First-principles data

Q: What does DFT-r2SCAN give for interstitial Zn at the As core of the Frank partial of vacancy type in cubic GaAs [F4̄3m, cubic] ((111) stacking fault bounded by a 1/3⟨111⟩ partial running along ⟨110⟩, minimum-energy core found, linear defect density 1 per 16.0 Å)?
A: The nearest-neighbor distance of Zn at the dislocation core, charge state 0 is 2.32 angstrom, the Löwdin Q(Zn), core site, charge state 0 is 1.18 e, the core-centre distance of the minimum-energy site, charge 0 is 4.1 angstrom and the excess Voronoi cell volume in the defect-free core at its preferred segregation site (charge state 0) is 6.5 %.

Q: What does r2SCAN+rVV10 give for the reaction O-H* + VOCl3 → O-VOCl2* + HCl (first ligand exchange) on hydroxylated α-Al2O3(0001), with 15.3 bridging OH per nm² (1.37 nm² cell)?
A: The ZPE(separated products) − ZPE(separated reactants) is -0.14 eV.

Q: What does r2SCAN+rVV10 give for the band of the symmetric C-H stretch of CH3 bonded to Pt (3 modes per cell) at the reacting site after the step Pt(MeCp)Me3 → C9H15Pt* + H* (Pt(MeCp)Me3 dissociates at a C-H bond of the ring's methyl) on clean (0001) surface of ruthenium (slab model with a cell area of 1.0 nm²) (remark: such values missed their lab check in r2SCAN+rVV10; the product may have lower forms)?
A: The harmonic vibrational frequency of the band's lowest mode is 3003 cm^-1 and the upper end of the band's harmonic frequency range is 3009 cm^-1.

Q: What does HSE06 ΔSCF on r2SCAN+rVV10 geometries give for a C atom (bonded to 2 H and C, and to Ge of the surface; one of 2 alike) of intact adsorbed C2H4 on p(2×2) asymmetric-dimer reconstruction of clean Ge(100) (coverage = 0.78/nm2)?
A: The C 1s binding energy (referenced to the vacuum level of the adsorbate-free surface, calibrated to one measured line) is 288.54 eV.

Q: What does rev-vdW-DF2 give for subsurface C interstitial in Si-terminated C49-TiSi₂(021) (axes a < c < b, 1.2 C atoms/nm², most stable site 2.37 to 4.73 Å deep) (remark: this method missed its lab check on pure metals; the real surface would probably be partly covered by its own adatoms)?
A: The C incorporation energy referenced to gaseous CH₄ minus 2 H₂ (negative means exothermic) is 3.01 eV and the energy difference ΔE with respect to C at the surface adsorption site is 1.72 eV.

Q: What does HSE06 (partly with r2SCAN force constants) + T-matrix and Boltzmann transport give for the point defect Ce_Ga in β-Ga₂O₃ (octahedral Ga site, +1 charge state, free-carrier scattering neglected, defect concentration 1×10²⁰ cm⁻³, directionally averaged) (remark: the same calculation in r2SCAN missed its lab check on dopants that give free carriers)?
A: The LTC at 300 K with the defect modelled solely by its mass difference ΔM is 15.1 W m⁻¹ K⁻¹.

Task: estimate the r2SCAN ΔSCF result for the S_Si–Niᵢ pair in Si (charge 0, atom: Si with 1 Ni at 2.29 Å, 3 Si at 2.35 to 2.40 Å and 1 S at 2.37 Å, 2.3 Å from the defect) (remark: such values missed their lab check; one k-point can split like atoms by about 0.3 eV; the frozen core may make Si's shifts 10 to 20% too large).
Answer: Si 2p core-level binding energy shift from the defect-free crystal 0.61 eV, initial-state term of ΔE_B(Si 2p) (defective minus perfect crystal) 0.68 eV and screening contribution to the Si 2p binding-energy shift with respect to the pristine crystal -0.07 eV

Task: estimate the DFT-r2SCAN result for an In atom (with a share of the trapped electrons; neighbours O at 2.07, 2.19, 2.25 and 2.28 Å; nearest metal Ga at 2.68 Å; 1.69 Å from the defect) at an O vacancy (charge 0; the missing O was bonded to 2 In and 2 Ga; nearest metals In at 1.7 Å, Ga at 1.7 Å, In at 2.1 Å, Ga at 2.9 Å and Ga at 3.6 Å) in amorphous In-Ga-O with In:Ga = 2:1 (remark: a learned potential made the glass; includes a lasting rearrangement of the glass).
Answer: s-electron gain inside the atomic sphere vs. the same atom with no defect 0.11

Task: estimate the DFT-HSE06 result for Al on B's site next to N on B's site in h-BN [P63/mmc] (at the measured lattice, charge -1, spin 1/2, about C1 symmetry, nucleus: N with 3 B at 1.43 to 1.48 Å, 1.48 Å from the atom with the most spin, the lower in isotropic coupling's size of 2 such) (remark: this charge is never the stable one; a lower, rearranged state exists).
Answer: a_iso(¹⁴N) 9.88 MHz, ¹⁴N anisotropic hyperfine constant b (A∥ = a + 2b) 2.17 MHz, quadrupolar coupling constant C_Q for nitrogen-14 -0.56 MHz, EFG asymmetry parameter η 0.75, local spin population from Voronoi analysis 0.045 electrons and s-orbital spin population in the atom's PAW sphere 0.003 electrons

Task: estimate the HSE06 on r2SCAN geometries result for a Ga atom (bonded to 4 O; 2.30 Å from the defect) at an O vacancy with one H 3.9 Å away (charge -1; as H on metal; the missing O was bonded to 2 Ga and 1 Zn; the metals nearest to the vacant site are Zn at 1.2 Å, Ga at 1.8 Å, Ga at 2.2 Å, Zn at 3.1 Å and Zn at 3.6 Å) in amorphous multicomponent oxide with In, Ga and Zn cations in a mole ratio of 1:3:2 (remark: such values missed their lab check; a learned potential made the glass; metals trap two of the electrons, and in HSE06 such forms are almost never as stable as charge +1; includes a lasting rearrangement of the glass).
Answer: ⁷¹Ga quadrupolar coupling constant C_Q 14.5 MHz

Q: What does ωB97M-V//r2SCAN+rVV10 give for the reaction Mg* + 2 Cl* + 2 CH3COOH(g) → Mg vacancy + Mg(CH3COO)2(g) + 2 HCl(g) at a top Mg atom (originally bonded to 5 Cl) on MgCl2(10-14) (1.56 nm² cell) (remark: r2SCAN+rVV10 missed its lab check on which materials etch)?
A: The overall reaction energy per atom removed is 2.92 eV.

Q: What does ωB97X-D3(BJ) give for the gas-phase adduct of WOF₄ with H₂O₂ preceding protonolysis to WO(OOH)F₃ and HF (spin singlet)?
A: The H–F separation for the bond created by the reaction is 1.97 angstrom and the bond order (Mayer) of the H–F bond formed on going from reactants to products is 0.03.

Task: estimate the PW6B95-D3(BJ)//ωB97X-D3(BJ) result for the encounter complex for gas-phase conversion of InHCl₂ and AlH₃ into InH₂Cl and AlH₂Cl by ligand exchange (spin singlet) (remark: not checked against measurements).
Answer: 298 K enthalpy referenced to the isolated reactants -80.5 kJ mol⁻¹

Q: What does DFT-r2SCAN give for the N_O–V_O pair in rhombohedral AlLaO₃ (lowest-energy structure taken separately for each charge) (remark: rough, as the host's stress is far from linear; its two charges lie on unlike sites or axes; not checked against measurements)?
A: The pressure coefficient of the (+1/0) charge transition level with respect to the valence band edge is -1 meV/GPa and the pressure derivative of the (+1/0) level depth below the conduction-band minimum is -5 meV/GPa.

Q: What does HSE06-D3(BJ)//r2SCAN+rVV10 give for the reaction In(CH3)3(g) + H* → In(CH3)2* + CH4(g) (exchange with a surface group; the molecule's C atom bonds to the surface group's H atom, and the rest of the molecule stays on the surface) at a surface N atom on H-terminated InN(0001̄) (fractional H surface coverage 0.75, slab supercell with 1.30 nm² surface area per side) (remark: not checked against measurements; includes a rearrangement after desorption)?
A: The energy cost of desorbing the gaseous product from the surface is -0.19 eV.

Q: What does HSE06 ΔSCF on r2SCAN+rVV10 geometries give for a C atom (bonded to 3 H and O; C-O 1.44 Å; one of 2 alike) of intact adsorbed SiPh(OMe)3 on dried non-crystalline SiO₂ with strained, surface-exposed Si and free OH at an areal density of 1.4 nm⁻² (coverage = 0.69/nm2) (remark: its lab check passed, but had no case like this; one small patch, and a learned potential made the glass; the surface is metastable, as it has a lower form; at best metastable, as a reacted form is lower)?
A: The C 1s binding energy (referenced to the vacuum level of the adsorbate-free surface, calibrated to one measured line) is 292.34 eV.

Task: estimate the r2SCAN on HSE06 geometries result for the O_C–Sn_C pair in cubic C [Fd3̄m, cubic] (charge +1, spin 1/2, about Cs symmetry, nucleus: O with 2 C at 1.45 Å and 1 Sn at 1.88 Å, part of the defect, 2.09 Å from the atom with the most spin) (remark: in a test radical the isotropic part was over 25% off the all-electron value).
Answer: ¹⁷O A_iso -220 MHz and A_dip(¹⁷O) (A∥ = A_iso + 2A_dip) -11.4 MHz

Task: estimate the r2SCAN+rVV10 result for ferroelectric orthorhombic (Pca2_1) Hf₀.₅Zr₀.₅O₂(111) sandwiched between short-circuited Rh(111) electrodes (6 cation planes thick, ordered alloy, fcc Rh strained to fit the film, abrupt single-domain model, polarization counted from cubic fluorite, with 1/2 O added and 1/2 H added for each outermost cation at its top interface, polarized away from the top interface, at the interface that the polarization points away from) (remark: not checked against measurements).
Answer: surface density of contacts between the film's O and the electrode's Rh 13.3 per nm², min. contact length (film O to electrode Rh) 2.04 angstrom, average O(film)–Rh(electrode) bond length 2.12 angstrom, surface density of contacts between the film's Hf and the electrode's Rh 2.2 per nm², min. contact length (film Hf to electrode Rh) 3.53 angstrom and average Hf(film)–Rh(electrode) bond length 3.53 angstrom

Q: What does DFT-r2SCAN give for diffusion of the pair of substitutional As and a vacancy on Si sites along the coincidence interface of tetragonal MoSi2(110) with Ti-terminated TiN(111) (commensurate 4:9 interface supercell, rotated 0.1°, TiN strained 0.9%/0.6%) (remark: this method missed its lab check; an idealized interface)?
A: The segregation energy relative to the same defect in bulk MoSi₂ (negative = favourable) is -1.29 eV.

Q: What does PBEsol ΔSCF on r2SCAN+rVV10 geometries give for a Cl atom (in Cl5Si2; bonded to Si, and to Cu of the surface; Cl-Si 2.17 Å, Cl-surface Cu 2.55 Å) of reacted Si2Cl6 (split into Cl5Si2 (on Cu) and Cl (on Cu)) on clean (100) surface of copper (coverage = 0.99/nm2) (remark: its lab check passed, but had no case like this; other products may be lower)?
A: The Cl 2p3/2 binding energy (referenced to the Fermi level, calibrated to one measured line) is 199.12 eV.

Q: What does RPBE-D3//r2SCAN+rVV10 give for Si₂Cl₆/GaN(0001) with NH₂ and NH₃ on the top-layer Ga atoms in a 3:1 ratio (coverage 0.95 per nm², reacted: split into Si2NH2Cl5 (with NH2 from the surface, unbound) and Cl (on Ga), 1 Si-Cl bond opened) (remark: not checked against measurements; the slab has an unscreened polarization field; other products may be lower)?
A: The reactive adsorption energy from the gas (negative if exothermic) is -1.48 eV.

Q: What does r2SCAN+rVV10 + harmonic transition-state theory on rescaled rev-vdW-DF2 geometries and vibrations give for inward hopping of N atoms at the stepped (321) facet of Mo (3 N adatoms per cell (5.4 per nm²), the least tightly bound one going from its lowest-energy adsorbed state to its lowest-energy absorbed state up to 2.15 Å deep, the rest staying on the surface) (remark: not checked against measurements; a whole plane shifted sideways, so it may depend on the slab's size; the highest saddle may be that of a move along the surface; the saddle leads to a state with another adatom moved)?
A: The decimal logarithm of the rate constant k in reciprocal seconds at 200 °C is -7.7, the decimal logarithm of the rate constant k in reciprocal seconds at 300 °C is -4.1 and the decimal logarithm of the rate constant k in reciprocal seconds at 400 °C is -1.5.

Q: What does r2SCAN-D4/SMD//B3LYP-D4 give for the aqueous-phase attack of the OH⁻ ion that cleaves the Si–N bond of Si(NH₂)₂(OH)-NHSiH₃ (a cluster representing silicon nitride) (plus 6 explicit H2O, etchant conc. 1 M, proceeding associatively) (remark: this method missed its lab check; ωB97M-V's Si-N barriers are far below those from measured etch rates)?
A: The maximum Gibbs energy rise from the reactants or any minimum to a later transition state at 25 °C is 56.3 kJ mol⁻¹ and the log10 of the Eyring rate constant per bond (s⁻¹) at 25 °C and 1 M etchant is 2.9.

Q: What does r2SCAN ΔSCF give for the Zr_Al–Nᵢ pair in AlN (charge -2, atom: N with 5 Al at 1.94 to 2.05 Å, 1 Zr at 2.12 Å and 3 N at 2.28 to 2.31 Å, part of the defect) (remark: such values missed their lab check)?
A: The N 1s core-level binding energy shift from the defect-free crystal is -3.12 eV, the initial-state term of ΔE_B(N 1s) (defective minus perfect crystal) is -2.80 eV and the screening contribution to the N 1s binding-energy shift with respect to the pristine crystal is -0.32 eV.

Task: estimate the DFT-HSE06 result for the F_O–Hf_Zr pair in monoclinic ZrO₂ (charge 0, spin 1/2, on the O site with 3 Zr at a mean 2.09 Å, about C1 symmetry, nucleus: Zr with 7 O at 2.09 to 2.28 Å, 3.37 Å from the atom with the most spin) (remark: not checked against measurements).
Answer: ⁹¹Zr nuclear quadrupole coupling constant (NQCC) -20.1 MHz and EFG asymmetry parameter η 0.16

Q: What does DFT-HSE06 give for the Ga_Mg–Na_Mg pair in MgO (charge -1, spin 1/2, about C2v symmetry, nucleus: Mg with 6 O at 2.03 to 2.12 Å, 4.31 Å from the atom with the most spin, mean of 2 alike) (remark: this charge is never the stable one; the isotropic part lacks core polarization)?
A: The smallest-magnitude principal value of the ²⁵Mg hyperfine tensor is -6.95 MHz, the ²⁵Mg A-tensor eigenvalue ranked second by absolute value is -6.95 MHz and the largest-magnitude ²⁵Mg A-tensor eigenvalue is -7.95 MHz.

Task: estimate the DD-PBE0 + transition-state theory with r2SCAN prefactors result for F_i in a-In-Zn-O (In:Zn = 2:1) (avg. over sites) (remark: a learned potential made the glass; not checked against measurements; a lower hop is often missed; one hop doesn't show how mobile it is).
Answer: log10 ν for the lowest-barrier F move to another site, ν in s⁻¹, q = -1, at 100 °C -0.4, log10 ν for the lowest-barrier F move to another site, ν in s⁻¹, q = -1, at 250 °C 3.4 and log10 ν for the lowest-barrier F move to another site, ν in s⁻¹, q = -1, at 400 °C 5.5

Task: estimate the r2SCAN+rVV10//rev-vdW-DF2 result for SiH₃CH₃ on CH₃-precovered (7.6 nm⁻²) Ni-terminated δ-Ni₂Si(100), b<a<c (periodic surface cell of 1.05 square nanometres) (remark: the same calculation in rev-vdW-DF2 missed its lab check on clean surfaces; it may split as it lands; it binds differently on the clean surface).
Answer: adsorption energy penalty vs. the clean surface (positive = weaker binding) 1.85 eV

Task: estimate the DFT-r2SCAN result for the point defect S_O in ZrHfO₄ [P2₁, monoclinic] (ordered alloy, Wyckoff position 2a, neighbors: 2 Zr + 1 Hf + 1 O, mean distance 2.21 Å).
Answer: r_min(S–O), charge state q = +6 1.56 angstrom and off-center distance of the S dopant, charge state +6 1.41 angstrom

Task: estimate the HSE06 on r2SCAN geometries result for an H atom (neighbours Zn at 1.64 Å (which has 2 O), Ga at 1.83 Å (4 O), Zn at 2.20 Å (3 O); nearest O at 2.35 and 2.61 Å) at an O vacancy holding one H (charge -1; as H on metal; the missing O was bonded to 1 Ga and 3 Zn; nearest metals Zn at 1.6 Å, Zn at 2.2 Å, Zn at 2.2 Å, Ga at 2.3 Å and Zn at 3.3 Å) in amorphous Ga-Zn oxide (Ga:Zn = 1:5) (remark: such values missed their lab check, which had only other elements; a learned potential made the glass; it may ionize in a larger cell; metals trap two of the electrons, and in HSE06 such forms are almost never as stable as charge +1).
Answer: C_Q (e²qQ/h) of ²H 0.064 MHz and EFG asymmetry parameter η 0.52

Q: What does RPBE//rev-vdW-DF2 give for Al(Me-amd)I adsorbed on Al/Cu-terminated θ-CuAl2(101) (Me-amd: N,N'-dimethylacetamidinate) (remark: the same calculation in rev-vdW-DF2 missed its lab check)?
A: The formation energy E_f with respect to solid aluminum and gaseous CH₄, NH₃, HI and H₂ is 3.23 eV.

Task: estimate the DFT-HSE06 result for an O vacancy near the interface of amorphous La2O3 on amorphous SiO2 (5.8 Å into the amorphous SiO2 from interface 2, at a site bonded to 2 Si) (remark: one site in one model; includes a wider rearrangement of the stack; not converged with the cell's size; an unsure charge correction; this method missed its lab check; includes rebonding).
Answer: mass-weighted displacement ΔQ between charge states +2 and 0 35.3 amu^½ Å